First-principles data

HSE06 on r2SCAN geometries run on amorphous In-Zn mixed oxide with a molar In-to-Zn ratio of 1:2, O atom (bonded to 2 In and 2 Zn at 1.99 to 2.14 Å), quenched structure 2, no defects (remark: such values missed their lab check; a learned potential made the glass; the sign means little, as η is near 1) finished: nuclear quadrupole coupling constant C_Q of ¹⁷O = 1.06 MHz
ωB97M-V with measured sublimation enthalpies run on the reaction MoHCp(CO)3(g) + 1/4 CH3CH(CH3)OH(g) → Mo(s) + 1/4 CH3C(CH3)O(g) + 13/8 CH2CHCCH(g) + 3/2 CO2(g) (remark: this method missed its lab check) finished: heat of reaction at 298 K (ΔH) = 2.11 eV
a mean-field microkinetic model on r2SCAN+rVV10//rev-vdW-DF2 (worse than guessing on published processes) run on thermal ALD of Ru on Ru(0001) using Ru(DMPD)2 and O3, doses: 10 Pa for 2 s then 100 Pa for 10 s, with 5 s purges, dmpd: 2,4-dimethylpentadienyl (remark: this model missed its lab check; the model has no sink for the precursor's carbon, so any that stays limits growth; self-limited growth, with solid RuO2 favoured) finished: net GPC (Ru, 300 °C) = 1.3 atoms/nm²
r2SCAN run on Σ65 (740)[001] symmetric tilt grain boundary in fcc Cu finished: largest cavity radius, center to nearest nucleus = 2.02 Å
scalar-relativistic CCSD(T) run on free pair of neutral beryllium and thallium atoms, lowest potential curve found, separated-atom asymptote set to zero (remark: not checked against measurements; lacks spin-orbit coupling, which matters here) finished: interaction potential at an internuclear distance of 0.7 Å = 199.7 eV, interaction potential at an internuclear distance of 0.8 Å = 123.2 eV, interaction potential at an internuclear distance of 0.9 Å = 77.79 eV, interaction potential at an internuclear distance of 1 Å = 50.45 eV, interaction potential at an internuclear distance of 1.1 Å = 33.52 eV, interaction potential at an internuclear distance of 1.2 Å = 22.66 eV
r2SCAN run on amorphous In-Ga oxide (In:Ga = 3:1), O atom (bonded to 2 In and 1 Ga; 3.08 Å from the defect) at an O vacancy holding two H (charge +2; as one H on metal and a hydroxyl; the missing O was bonded to 1 In and 2 Ga; nearest metals In at 1.8 Å, Ga at 1.8 Å, Ga at 2.7 Å, Ga at 2.9 Å and Ga at 3.5 Å) (remark: not checked against measurements; a learned potential made the glass; without the cell's charged background, about 0.2 eV higher per unit of positive charge; with the core hole its sign may differ) finished: ΔE_B(O 1s, initial state) with respect to the pristine-film O average = 0.03 eV, O 1s binding energy shift without final-state effects, relative to the same atom in the absence of the defect = 0.27 eV
RPBE on r2SCAN geometries run on pristine W(100), one impact of a neutral 25 eV He atom, incident along the normal, on a line that passes 0.19 Å from W 1.5 Å below the top and 0.21 Å from W 4.7 Å below the top, slab at 0 K, at the moment of the greatest force on the projectile (remark: not checked against measurements; one trajectory, not a mean) finished: potential energy change ΔE_pot from the resting slab and far-off projectile = 23.84 eV
HSE06 run on interstitial O2 molecule in 3:2:1 amorphous In-Ga-Zn oxide (ratio In:Ga:Zn), adjacent to a void, where the 0 charge state is a spin-triplet O2 molecule with one O coordinated to Zn at 2.36 Å and the other to no cation (remark: a learned potential made the glass; not checked against measurements, and a related check on crystals missed; one site in one model) finished: effective U parameter (correlation energy) = 0.07 eV
ωB97M-V//r2SCAN+rVV10 run on amorphous HfO2 with 6.7 OH per nm², reaction O-H* + HfCl4 → O-HfCl3* + HCl at a full inhibitor layer of methanesulfonic acid (bound by MeSO3H + OH* → CH3SO3* + H2O; 4.2 per nm²), less one molecule per cell,, 1.19 nm² cell (remark: not checked against measurements; one patch of a glass that a learned potential made; the reference layer relaxed to a lower form) finished: apparent barrier (transition state vs. separated reactants) = -0.60 eV, activation barrier relative to the adsorbed state = 0.79 eV, change in transition-state energy on inhibition, inhibited minus uninhibited, most favourable site on each surface = 1.00 eV, reaction energy from the separated reactants to the separated products = -0.64 eV
RPBE on r2SCAN+rVV10 geometries run on one Cu atom on free-standing monolayer 1T-TiS2 with two S vacancies, one in each face and as close as they can be (remark: not checked against measurements; the empty opening is metastable; assumes that the spin changes freely) finished: penetration barrier through the sheet from the most stable site = 1.03 eV
ωB97M-V//r2SCAN+rVV10 run on AlN(10-10) passivated with NH2 on Al and H on N, one on each top-layer atom, reaction N-H* + SiMe3(NMe2) → N-SiMe3* + HNMe2 (first ligand exchange), in-plane supercell area 0.93 nm² (remark: r2SCAN+rVV10 missed its lab check on barriers) finished: E_a from the adsorbed state = 1.98 eV, apparent activation energy (TS relative to the separated reactants) = 1.35 eV, energy barrier of the reverse surface reaction, from adsorbed products = 2.06 eV, effective energy barrier including the desorption step (largest climb from any state to any later state) = 1.98 eV
DD-RSH-CAM run on diamond cubic Si (Fd-3m), Ta on Si's site finished: nearest-neighbour distance d_NN of Ta (neighbour: Si), charge +1 = 2.46 Å, Ta off-site displacement, q = +1 = 0.83 Å, nearest-neighbour distance d_NN of Ta (neighbour: Si), charge 0 = 2.47 Å, Ta off-site displacement, q = 0 = 0.19 Å, nearest-neighbour distance d_NN of Ta (neighbour: Si), charge -1 = 2.46 Å, Ta off-site displacement, q = -1 = 0.08 Å
HSE06 on r2SCAN geometries run on amorphous In-Ga-Zn oxide (In:Ga:Zn = 1:2:1), In atom (neighbours O at 2.06, 2.12, 2.15, 2.20 and 2.23 Å; nearest metal Ga at 2.99 Å; 4.3 Å from the defect) at an O vacancy (charge +1; the missing O was bonded to 2 In, 1 Ga and 1 Zn; nearest metals Zn at 2.1 Å, In at 2.2 Å, In at 2.3 Å, Ga at 2.5 Å and In at 3.3 Å) (remark: not checked against measurements; a learned potential made the glass; this method's Ga and In couplings were 30 to 70% too small in two measured radicals; the isotropic part lacks core polarization; this form is never the stable one in HSE06) finished: A_iso(¹¹⁵In) = 153 MHz, ¹¹⁵In HFCC (smallest-magnitude principal component) = 151 MHz, ¹¹⁵In HFCC (intermediate-magnitude principal component) = 152 MHz, principal hyperfine parameter A_ii of ¹¹⁵In (largest in magnitude) = 157 MHz
r2SCAN on r2SCAN+rVV10 geometries run on pristine TiN (100) facet, surface Ti atom (bonded to 5 N, and to F of the adsorbate; 0.1 Å below the adsorbate-free surface's top heavy atom) beside reacted hexafluorobutadiene (split into C4F5 (on Ti) and F (on Ti)), coverage 0.86 × 10¹⁴ cm⁻² (remark: other products may be lower) finished: Bader charge on Ti in the ground state = 1.88 e, final-state partial charge on Ti from Bader analysis, including the charge of the core hole = 1.50 e
r2SCAN+rVV10 run on ZnF2(110) carrying one additional ZnF2 formula unit, added Zn atom (originally bonded to 5 F) carrying 1 acac (the surface has 1 F fewer), 1.65 nm² slab cell finished: net Bader charge on the Zn atom = 1.47 e, total net charge on the ligands (Bader) = -0.62 e, outward relaxation of the Zn atom = 0.30 Å, shortest Zn–surface bond length = 1.94 Å, remaining surface coordination of the Zn atom, ligands excluded = 3
r2SCAN run on tetragonal strontium titanate, H_i center, net charge +1 e (remark: such values missed their lab check) finished: initial-state O 1s BE shift vs. pristine bulk (one atom, 1.0 Å from defect center) = 1.20 eV, initial-state O 1s BE shift vs. pristine bulk (one atom, 2.0 Å from defect center) = 0.07 eV, initial-state O 1s BE shift vs. pristine bulk (one atom, 2.1 Å from defect center) = 0.09 eV, initial-state O 1s core-level binding-energy shift relative to the perfect crystal, averaged over 4 atoms 2.9 Å from the defect center = 0.01 eV, initial-state O 1s BE shift vs. pristine bulk (one atom, 3.3 Å from defect center) = 0.00 eV, initial-state O 1s BE shift vs. pristine bulk (one atom, 3.4 Å from defect center) = 0.10 eV
optB88-vdW//rev-vdW-DF2 run on CO/θ-CuAl2(001), Al-terminated surface, slab cell with a surface area of 1.46 nm² (remark: not checked against measurements; the surface itself rearranges) finished: integral adsorption energy per adsorbate at 5.5 nm⁻² (negative if bound) = -1.11 eV, integral adsorption energy per adsorbate at 17.1 nm⁻² (negative if bound) = -0.71 eV
detailed balance with unit sticking on rev-vdW-DF2 run on CH3NH2 adsorbed on Ni-terminated δ-Ni2Si(100) (axes b < a < c) (remark: this method missed its lab check on binding energies) finished: log10 of the desorption rate constant in s⁻¹ at 200 °C = 2.1, log10 of the desorption rate constant in s⁻¹ at 300 °C = 4.6, log10 of the desorption rate constant in s⁻¹ at 400 °C = 6.2
r2SCAN+rVV10 run on amorphous Al2O3 film surface with an areal OH density of 7.2/nm², reaction O-H* + Si3H8 → O-SiH2(SiH3)* + SiH4, in-plane cell area 1.11 nm² (remark: not checked against measurements; one patch of a glass that a learned potential made; other bonds change too; the slab has a lower form) finished: adsorbed-product state energy with respect to the isolated reactants = -1.67 eV, reaction energy from the separated reactants to the separated products = -1.34 eV, by-product desorption energy = 0.33 eV
HSE06 on r2SCAN geometries run on amorphous In-Ga-Zn-O (In:Ga:Zn = 2:2:1), Ga atom (bonded to 4 O; 3.42 Å from the defect) at interstitial H (charge +1; as a hydroxyl; nearest metals Zn at 2.4 Å, In at 2.4 Å, Zn at 2.6 Å, Ga at 2.7 Å and Zn at 2.9 Å) (remark: such values missed their lab check; a learned potential made the glass) finished: ⁷¹Ga quadrupolar coupling constant C_Q = 31.9 MHz
ωB97M-V/C-PCM//B3LYP-D4 run on aqueous cleavage of the Si-O bond of Si(OH)3-OH by HO2⁻ (keeping its O-O bond), 3 additional explicit water molecules, 1 M etchant, associative mechanism (remark: this method missed its lab check) finished: ΔG‡(25 °C, largest rise from reactants or any earlier minimum) = 61.1 kJ/mol, log10 of the reaction rate per bond in 1/s from the Eyring equation at 25 °C with 1 M etchant = 2.1
HSE06 (partly with r2SCAN force constants) + T-matrix and Boltzmann transport run on 4H-silicon carbide (P6_3mc, hexagonal), Mn_i center, 4H phase, 1 × 10^20 cm^-3 of defects with charge +1, ignoring scattering by free carriers, mean over crystal directions (remark: the same calculation in r2SCAN missed its lab check on dopants that give free carriers; the defect's scattering is probably a little low) finished: relative reduction in κ_ph (300 K) = 50 %, additional thermal resistivity at 300 K = 2.1 m K/kW
ωB97M-V//ωB97X-D3(BJ) run on dissociative attachment process e + InHI → H + InI⁻ in the gas phase (remark: not checked against measurements) finished: reaction threshold energy from thermochemistry at 0 K = 0.23 eV
PBE0-D3(BJ)//ωB97X-D3(BJ) run on gas-phase electron-impact dissociative ionization e + NiBr2 → NiBr⁺ + Br + 2e (remark: not checked against measurements; a ground state's spin is unsure) finished: reaction threshold energy from thermochemistry at 0 K = 12.11 eV
r2SCAN on r2SCAN+rVV10 geometries run on a free-standing (011) film of 8 cation layers cut from non-polar orthorhombic (Pbcn) ZrO2, indexed on a 5.0 × 5.6 × 5.2 Å cell, with 2 H2O taken up on each face per 38 Å² cell (remark: not checked against measurements) finished: bulk energy difference ΔE, parent phase minus monoclinic (P21/c) phase = 125.9 meV per cation
r2SCAN on r2SCAN+rVV10 geometries run on glassy Zr2Al2O7, reaction Al-O + H2O → Al-OH + H-O of one molecule with one Al-O bond, mean of representative bonds, n = 3 (remark: barely checked against measurements; a learned potential made the glass; probably about 0.2 eV too low, to judge by coupled cluster on molecules; the search is unsure in glasses with a metal; many such bonds gave no path; at some sites the attacked bond doesn't fully break; at some sites a higher saddle may lie on the way) finished: transition state energy E_TS (referenced to the free gas and pristine glass) = 1.55 eV
PBEsol run on wurtzite AlN alloyed with Zn and Si at 8.33% and 8.33% of the cation sites, respectively, (0001) film, biaxial strain ε = +2%, one Al40Zn4Si4N48 quasirandom cell, no domain walls (remark: the same calculation in r2SCAN+rVV10 missed its lab check) finished: piezoelectric modulus d33,f of a laterally clamped film along the surface normal = 6.43 pm/V
RPBE//rev-vdW-DF2 run on an adlayer of atomic Si on Si-terminated tetragonal WSi2(112), 1.24 nm² cell (remark: not checked against measurements) finished: average formation energy per adsorbate at a coverage of 0.8 nm⁻², relative to gas-phase SiH4 and H2 = 0.05 eV, average formation energy per adsorbate at a coverage of 2.4 nm⁻², relative to gas-phase SiH4 and H2 = 0.06 eV, average formation energy per adsorbate at a coverage of 4.8 nm⁻², relative to gas-phase SiH4 and H2 = 0.03 eV, average formation energy per adsorbate at a coverage of 12.1 nm⁻², relative to gas-phase SiH4 and H2 = 0.14 eV
r2SCAN+rVV10 run on phosphosilicate glass (P/Si molar ratio 0.125, simulated as Si32P4O74), reaction Si-O + H2 → Si-H + H-O of one molecule with one Si-O bond, at a typical Si–O–Si linkage of 137°, breaking bond 1.62 Å, target Si bonded to 4 O, leaving O to 2 Si (remark: this method missed its lab check on reaction energies; the glass is a bond-switching model) finished: reaction energy relative to the gas-phase molecule and the pristine glass (negative = exothermic) = 1.08 eV
optB88-vdW//rev-vdW-DF2 run on NH2 adsorbed on the (111) face of iridium after preadsorption of 1.9 C5H4CH3 groups per nm², slab cell with a surface area of 1.61 nm² (remark: the same calculation in rev-vdW-DF2 missed its lab check on clean surfaces; the clean surface's cell may differ in width) finished: adsorption energy difference from the bare surface (positive if weaker) = 0.27 eV
B3LYP-D4/C-PCM with no outer waters run on monoanion [BiCl4(H2O)2]⁻ in water solution, oct., spin mult. 1 finished: highest harmonic frequency = 3824 cm^-1
rev-vdW-DF2 run on a parallel bilayer of WS2 on MoS2 midway between AbA BcB and AbA CaC stacking, sites lettered from the bottom, anions in capitals, strained to a common lattice, doped by two symmetric gates, carriers at 300 K, atoms held fixed (remark: not checked against measurements) finished: electronic free energy relative to AbA BcB stacking at a hole density of 3×10¹³ cm⁻² = 16.40 meV per unit cell, electronic free energy relative to AbA BcB stacking at a hole density of 1×10¹³ cm⁻² = 15.72 meV per unit cell, electronic free energy relative to AbA BcB stacking at a hole density of 0.3×10¹³ cm⁻² = 15.42 meV per unit cell, electronic free energy relative to AbA BcB stacking with no carriers = 15.28 meV per unit cell, change in electronic free energy on switching from AbA BcB stacking at a fixed doping of 0.3×10¹³ electrons per square centimetre = 15.34 meV per unit cell, change in electronic free energy on switching from AbA BcB stacking at a fixed doping of 1×10¹³ electrons per square centimetre = 15.48 meV per unit cell